When an O atom (bonded to 1 In and 2 Zn; 2.23 Å from the defect) at an O vacancy holding one H (charge -1; as H on metal; the missing O was bonded to 1 Ga and 3 Zn; nearest metals Ga at 1.7 Å, Zn at 1.8 Å, Zn at 2.1 Å, Ga at 3.7 Å and In at 3.7 Å) in amorphous InGaZnO4 of low density (4.75 g/cm³) is calculated with LAK on r²SCAN geometries (remark: such values missed their lab check; a learned potential made the glass; it may ionize in a larger cell; metals trap two of the electrons, and in HSE06 such forms are almost never as stable as charge +1), the C_Q(¹⁷O) is -2.88 MHz.